Simulation summary

InGaZnO<sub>4</sub> (P2/m, #10), interstitial F atom complexed with O-site F, Ga and Zn ordered in rows, charge +2, spin 1, on the O site with 2 Ga and 2 Zn at a mean 1.99 Å, about C1 symmetry, nucleus: Ga with 5 O at 1.87 to 2.07 Å, 1.94 Å from the atom with the most spin by r²SCAN on HSE06 geometries (remark: the defect's images may have set the spin's place) => quadrupole coupling eQVzz/h of ⁶⁹Ga 16.3 MHz, net spin on the atom (in its Voronoi cell) -0.008 electrons
wurtzite GaN (P63mc), interstitial H next to interstitial N, charge +1, spin 1/2, about C1 symmetry, nucleus: Ga with 4 N at 1.91 to 1.92 Å, 1.91 Å from the atom with the most spin by DD-PBE0 on HSE06 geometries => quadrupole coupling eQVzz/h of ⁶⁹Ga 21.5 MHz, net spin on the atom (in its Voronoi cell) -0.003 electrons
β-Ga2O3 (C2/m), P on O's site, charge 0, spin 1/2, on the O site with 3 Ga at a mean 1.91 Å, about Cs symmetry, nucleus: Ga with 5 O at 1.95 to 2.18 Å and 1 P at 2.27 Å, 2.27 Å from the atom with the most spin, mean of 2 alike by PBEsol on HSE06 geometries (remark: this charge is never the stable one) => quadrupole coupling eQVzz/h of ⁶⁹Ga -29.1 MHz, net spin on the atom (in its Voronoi cell) 0.018 electrons